At the DFT (r2SCAN) level, the Zr–vacancy pair moving on the Sn sublattice in rutile tin dioxide (path: the lowest for long-range travel, charge -4) (remark: it may have changed its form; not checked against measurements) shows a hopping barrier for (001) biaxial strain of +2% of 3.453 eV.